Simulation summary

r²SCAN run on Ni vacancy on Ni/Si-terminated δ-Ni2Si(101), ideal cut, lowest-energy termination (remark: not checked against measurements) finished: harmonic TST attempt frequency for the [010] hop = 49 THz, magnitude of the imaginary phonon frequency at the diffusion saddle point, along [010] = 1.3 THz